DFT (r2SCAN) gives ordered Na0.8Li0.2I (Immm) a ΔEf of -1.57 eV per atom.